First-principles data

Compound & Symmetry & Case & Functional & Result & lab value \\
\hline
orthorhombic ZrCaO$_{3}$ & - & - & r2SCAN & density 4.62 g/cm³; energy above competing phases -20 meV/atom; cohesive energy 6.85 eV/atom & density = 4.621 g/cm³ (perovskite type, X-ray cell volume) \\
Ba2MgNb4O9 & P4/mmm & - & r2SCAN & net magnetic moment 0.00 μB per atom & - \\
MgAl2SnN4 & I-4 & - & HSE06 & computed band gap 3.39 eV & - \\
Ti$_{5}$GeO$_{12}$ & I$\bar{4}$m2 & - & r2SCAN+U & net magnetic moment 0.00 μB per atom & - \\
V$_{8}$Hf$_{3}$BaO$_{24}$ & P$\bar{1}$ & element: V & PBEsol+U+V (U and V by linear response) & largest moment of an atom by PBEsol+U+V 0.73 μB & - \\
AgCdZnTe3 & P-3m1 & (0001) surface & r2SCAN+rVV10 & work function 6.21 eV & - \\
Gd2BeB2O7 & P-421m & - & HSE06 & computed least direct gap 7.00 eV & - \\
CrAg$_{3}$F$_{6}$ & R$\bar{3}$c & - & PBE0 & volume 15.3 Å³ per atom & - \\
Y2VO4(PO4) & I-4m2 & - & GW (G₀W₀@r2SCAN) & computed band gap 5.87 eV & - \\
CaO$_{2}$ & I4/mcm & - & r2SCAN & net magnetic moment 0.00 μB per atom & - \\
NbPd3 & P63/mmc & (20-21) surface & PBEsol & surface energy 2.18 J/m² & - \\
Sn$_{2}$NF & Pccm & - & r2SCAN+rVV10 & formation energy -0.78 eV per atom & - \\
Ra2P & I-42d & - & r2SCAN+D4 & shear modulus 6 GPa; Young's modulus 17 GPa & - \\
Al$_{4}$Sb$_{2}$Te$_{3}$ & Imm2 & (150) facet & r2SCAN+rVV10 & surface energy 0.61 J/m² & - \\
CaHgC4 & P6/mmm & - & r2SCAN+rVV10 & density 5.65 g/cm³; energy above competing phases 14 meV/atom; cohesive energy 5.82 eV/atom; states at Fermi level 0.20 per eV per atom & - \\
Sn$_{6}$NiY$_{2}$ & Cmmm & (151) facet, spin polarisation off & r2SCAN & work function 4.15 eV & - \\
Ni$_{2}$CaO$_{2}$ & I4$_{1}$/amd & - & r2SCAN & largest atomic moment 0.89 μB; magnetisation 0.36 T; size of the spin polarisation at Fermi level 100 %; lead of parallel spins over the best other order 24 meV per magnetic atom & - \\
Ni4Pt5 & C2/m & - & r2SCAN & formation energy -0.09 eV per atom & - \\
Ir$_{13}$O$_{28}$ & P2/m & - & r2SCAN & formation energy -0.87 eV per atom & - \\
Ti$_{3}$Sr$_{4}$GeO$_{12}$ & R$\bar{3}$m & (10$\bar{1}$1) facet & r2SCAN & surface energy 1.46 J/m² & - \\
NaGeSi$_{2}$As$_{3}$ & Pnma & (101) facet & r2SCAN+rVV10 & surface energy 0.24 J/m² & - \\
Zn$_{2}$La$_{2}$O$_{2}$Te$_{2}$Se & I$\bar{4}$m2 & - & r2SCAN & volume 23.6 Å³ per atom & - \\
Ca$_{5}$Te$_{3}$ & I4/mmm & - & r2SCAN+rVV10 & mean surface energy of the equilibrium shape 0.42 J/m²; share of the equilibrium shape on its main form of face 62 %; flatness of the equilibrium shape 1.21; elongation of the equilibrium shape 1; formation energy of a 5 nm particle -1.212 eV per atom & - \\
Zr4CuAl7 & P-3m1 & - & r2SCAN & largest atomic moment 0.25 μB; magnetisation 0.06 T; size of the spin polarisation at Fermi level 15 %; lead of parallel spins over the best other order 4 meV per magnetic atom & - \\
OsV$_{2}$B$_{2}$ & Pmmn & (001) facet & RPBE & adsorption energy of N by RPBE -0.63 eV; adsorption energy of SH by RPBE -2.29 eV; adsorption energy of N less that of SH by RPBE 1.66 eV & - \\
AlBiO$_{3}$ & R$\bar{3}$ & - & r2SCAN & mean electron effective mass 0.99 electron masses & - \\
SrLaFeMoO6 & P21/c & - & r2SCAN & largest atomic moment 3.70 μB; magnetisation 0.28 T; size of the spin polarisation at Fermi level 100 %; lead of parallel spins over the best other order 23.3 meV per magnetic atom & - \\
CaNi3O7 & R-3 & - & r2SCAN+U+rVV10 & density 4.48 g/cm³; energy above competing phases 102 meV/atom & - \\
Al$_{2}$Ir$_{4}$SrSi$_{2}$ & P4/nmm & - & r2SCAN & formation energy -0.98 eV per atom & - \\
AlInN$_{2}$ & Cm & - & r2SCAN+rVV10 & volume 12.7 Å³ per atom & - \\
CaV17B36 & P6/mmm & - & r2SCAN & computed band gap 0.00 eV & - \\
FeCuGe$_{2}$O$_{6}$ & C2/c & - & r2SCAN+U & largest atomic moment 3.57 μB; magnetisation 0.00 T; lead of parallel spins over the best other order -4 meV per magnetic atom & - \\